r2SCAN meta-GGA gives BaSr6PbBe4Ti7O26 [P1, triclinic] a magnetization M of 0.0 Bohr magnetons per atom. r2SCAN meta-GGA gives Sr3Sc4O8 [R-3m, rhombohedral] a lowest principal plasma energy of 3.51 eV, a ratio of the second-largest to the largest principal plasma energy of 1, a total solar absorptance of a smooth, flat surface of 53 %, a visible light transmittance of a film 10 nm thick of 97 %, a −ε1/ε2 at 633 nm of 0.62 and a power reflection coefficient at 633 nm of 36 %. r2SCAN meta-GGA predicts that the (001) surface of Be6B2S [Immm, orthorhombic] has a WF of 4.7 eV. r2SCAN+D3 predicts that PtRhTe3 [P6_3mc, hexagonal] has a formation energy per atom of -0.4 eV/atom. r2SCAN+U predicts that Mn2FeO3 [C2/m, monoclinic] has a magnetization M of 0.0 Bohr magnetons per atom. r2SCAN+rVV10 predicts that sodium trisulfide [Cm, monoclinic] has a magnetization M of 0.0 Bohr magnetons per atom. r2SCAN meta-GGA predicts that Ni5Al6O14 [P2/m] has a maximum atomic magnetic moment μ_max of 1.57 Bohr magnetons, a μ0M of 0.00 T and an energy advantage of parallel spin alignment over the best alternative arrangement of -154 meV per magnetic atom. r2SCAN+rVV10 gives LiLa3Y3Al3Te2Se12 [P3] a formation energy per atom of -1.7 eV/atom. r2SCAN+U predicts that Sr3Ni2O5 [Immm, orthorhombic] has a K0 of 122 GPa. r2SCAN meta-GGA gives Pb4MgS5 [I4/m, tetragonal] a K0 of 53 GPa. r2SCAN meta-GGA predicts that TiNiCu3 [Cm] has a magnetization M of 0.0 Bohr magnetons per atom. HSE06 hybrid DFT gives ordered Hg0.5Cd0.5O [R-3m, rhombohedral] a calculated energy gap of 2.0 eV. r2SCAN meta-GGA gives the (210) surface of In3SeS3 [I-43m, cubic] a surface formation energy of 0.3 J/m². r2SCAN meta-GGA gives Hf2CH2 [P-3m1, trigonal] an electrical resistivity of a square nanowire 8 nm wide at 300 K (r2SCAN) of 31.0 micro-ohm cm. HSE06 hybrid DFT predicts that ordered Cu2Cd0.5Zn0.5O4 [F-43m, cubic] has a calculated energy gap of 1.5 eV. r2SCAN meta-GGA predicts that CaRhIr [P4_122, tetragonal] has a volumetric mass density of 10.48 g/cm³, an energy relative to the most stable decomposition products of 6 meV per atom, a cohesive energy of 5.37 eV/atom and a density of states at the Fermi energy of 0.63 per eV per atom. evGW0 from r2SCAN predicts that YAlSe2S [Pnma] has a minimum direct band gap (evGW0) of 3.10 eV. r2SCAN meta-GGA predicts that IrBO3 [R-3c] (temperature: 300) has a c-axis lattice thermal conductivity at 300 K from the Boltzmann transport equation with r2SCAN of 68.92 W/m-K. r2SCAN+U predicts that Mn2PdO6 [P-31m, trigonal] has a calculated smallest valence-to-conduction band separation at the same k-point of 0.58 eV. G0W0 from r2SCAN (with r2SCAN's spin-orbit coupling added) predicts that Tl6Ti2O7 [C2/m, monoclinic] has a calculated min. direct gap (G0W0, incl. SOC) of 2.34 eV and a calculated offset of the smallest direct gap above the band gap in G0W0 with SOC of 0.06 eV. r2SCAN meta-GGA gives Cs2HfWB2O9 [C222_1, orthorhombic] a magnetization M of 0.0 Bohr magnetons per atom. r2SCAN+rVV10 predicts that MgBe2S3 [Cc, monoclinic] (temperature: 300) has a highest principal lattice thermal conductivity (LTC) at 300 K from an r2SCAN phonon BTE calculation of 24.40 W/m-K, an isotopically pure average lattice thermal conductivity at 300 K (r2SCAN, BTE) of 23.78 W/m-K, a four-phonon scattering fraction for heat-carrying modes at 300 K from the Boltzmann transport equation with r2SCAN of 4.7 %, a Λ50 at 300 K (phonon BTE, r2SCAN) of 130.2 nm, a κL along a at 300 K (BTE, r2SCAN) of 23.98 W/m-K and a lattice thermal conductivity along the b axis at 300 K (BTE, r2SCAN) of 22.20 W/m-K. r2SCAN+rVV10 gives MgZn2BeS4 [I-42m, tetragonal] a shear modulus of 36 GPa and a modulus of elasticity of 93 GPa. r2SCAN meta-GGA predicts that indium monoxide [I4/mmm, tetragonal] has a Fröhlich electron–LO-phonon coupling constant α for the conduction band of 0.59, a large electron polaron binding energy of 37.4 meV, a Fröhlich polaron mass for electrons of 0.171 m_0, a hole Fröhlich coupling constant α of 1.26, a hole Fröhlich polaron binding energy E_pol of 81.7 meV and a mean LO-phonon energy ELO of 63 meV.